As on Si's site near the interface of SiO2 on Si(001) (model 3), 1.6 Å into the amorphous SiO2 from interface 2, at a site bonded to 4 O by TASK (remark: one site in one model; shallow levels aren't counted) => stable charge with the Fermi level at the VBM of Si 1 e, stable charge with the Fermi level at the CBM of Si -1 e
vacancy on the Si site with added H near the Si$_{2}$N$_{2}$O/Si(001) interface, 3.5 Å into the Si from interface 1 by TASK (remark: one site in one model; shallow levels aren't counted; a broken-symmetry spin state) => stable charge with the Fermi level at the VBM of Si 0.00 e, stable charge with the Fermi level at the CBM of Si -2 e
near-interface N–H complex (N on the Si site) in HfO$_{2}$/Si(001), 2.1 Å into the Si from interface 1, the upper (001) face of Si against HfO2 by HISS (remark: one site in one model; shallow levels aren't counted; includes a wider rearrangement of the stack; its depth differs with its charge) => stable charge with the Fermi level at the VBM of Si 2 e, stable charge with the Fermi level at the CBM of Si 0.00 e
interstitial hydrogen near the interface between HfSiO$_{4}$ and Si(001), 0.2 Å into the amorphous HfSiO4 from interface 2, the lower (001) face of Si against HfSiO4, bonded to 1 O at charge +1, bonded to 1 Si at charge -1 by HSE06 (remark: one site in one model; shallow levels aren't counted; its depth differs with its charge) => stable charge with the Fermi level at the VBM of Si 1 e, stable charge with the Fermi level at the CBM of Si -1 e
near-interface Si vacancy in Si$_{4}$O$_{5}$N$_{2}$/Si(001), 1.0 Å into the Si from interface 1 by r2SCAN (remark: one site in one model; shallow levels aren't counted) => stable charge with the Fermi level at the VBM of Si 1 e, stable charge with the Fermi level at the CBM of Si 0.00 e
O vacancy near an interface of the ZrO$_{2}$/SiO$_{2}$/Si(001) stack, 4.7 Å into the amorphous ZrO2 from interface 3, the second interface of SiO2 with ZrO2, at a site bonded to 3 Zr by r2SCAN (remark: one site in one model; shallow levels aren't counted) => stable charge with the Fermi level at the VBM of Si 1 e, stable charge with the Fermi level at the CBM of Si 0.00 e